{"formula": "As₇Ni₁₂Y₂", "sg": "P6̄", "case": "r²SCAN geometry", "xc": "HSE06 + Boltzmann transport with a constant mean free path", "remark": "the same calculation in r2SCAN missed its lab check; so anisotropic that a polycrystal's value can lie far from the mean", "apparent carrier density from the size of the mean Hall coefficient at 295 K [×10²² cm⁻³]": 0.937, "Hall mobility at 295 K per nm of mean free path [cm²/(V s)]": 2.53}
{"formula": "Pb₅Rh₄", "sg": "Fmmm", "case": "crystal structure from r²SCAN, cell edges a, b, c in order of increasing length", "xc": "PBEsol + Boltzmann transport with a constant mean free path", "remark": "the same calculation in r2SCAN missed its lab check", "apparent carrier density from the size of the mean Hall coefficient at 295 K [×10²² cm⁻³]": 1.70, "Hall mobility at 295 K per nm of mean free path [cm²/(V s)]": 1.38}